Computed values

formula, space group, case, theory, remark, isotropic component of the ¹⁸³W hyperfine interaction [MHz]
zinc-blende SiGe, F-43m, "substitutional W on the Si site, an ordered alloy, charge 0, spin 1, about Td symmetry, nucleus: W with 4 Ge at 2.48 to 2.49 Å, part of the defect and with the most spin", PBEsol on HSE06 geometries, "transition-metal guests' couplings missed their lab check; much of the isotropic part may be the PAW potential's error; the PAW potential made test molecules' isotropic parts too large; the orbital term is left out, and may be large; the isotropic part lacks core polarization", -14.4
HfZrO4, Pc, "pair made of substitutional Al on the Zr site and substitutional W on the Hf site, polar orthorhombic phase, Hf and Zr in alternate (001) planes, charge -1, spin 1, about C1 symmetry, nucleus: W with 7 O at 2.02 to 2.27 Å, part of the defect and with the most spin", DD-PBE0 on HSE06 geometries, "transition-metal guests' couplings missed their lab check; much of the isotropic part may be the PAW potential's error; the PAW potential made test molecules' isotropic parts too large; the orbital term is left out, and may be large; the isotropic part lacks core polarization", -197
monoclinic HfO2, P21/c, "pair made of substitutional Sn on the Hf site and substitutional W on the Hf site, charge -1, spin 1/2, about C1 symmetry, nucleus: W with 7 O at 2.03 to 2.18 Å, part of the defect and with the most spin", PBEsol on HSE06 geometries, "transition-metal guests' couplings missed their lab check; this charge is never the stable one; may be spin-contaminated; much of the isotropic part may be the PAW potential's error; the PAW potential made test molecules' isotropic parts too large; the orbital term is left out, and may be large; the isotropic part lacks core polarization", -173